Task: estimate the r²SCAN+rVV10 result for the ligand transfer F* + SiCl4 → Cl* + SiFCl3, which hands Cl to a top Hf atom (originally bonded to 5 F and 3 O) on fluorinated m-HfO₂(1̄11) with 18.3 F/nm² (1.31 nm² surface cell) (remark: the starting site has a lower form; the surface is metastable, as it has a lower form).
Answer: chlorine-hafnium distance in the transition-state geometry, for the bond that forms 2.70 Å, silicon-fluorine distance in the transition-state geometry, for the bond that forms 1.76 Å, r(Si-Cl) at the TS, bond broken 2.38 Å, r(F-Hf) at the TS, bond broken 2.15 Å and lower bound on ν‡, the imaginary frequency at the saddle point 46 cm-1

Task: estimate the r²SCAN+rVV10 result for the ligand transfer F* + SiCl2(CH3)2 → Cl* + SiFCl(CH3)2, which hands Cl to a top Hf atom (originally bonded to 6 F) on (100) HfF₄ surface (1.52 nm² surface cell).
Answer: chlorine-hafnium distance in the transition-state geometry, for the bond that forms 2.51 Å, silicon-fluorine distance in the transition-state geometry, for the bond that forms 2.09 Å, r(Si-Cl) at the TS, bond broken 2.47 Å, r(F-Hf) at the TS, bond broken 2.01 Å and lower bound on ν‡, the imaginary frequency at the saddle point 161 cm-1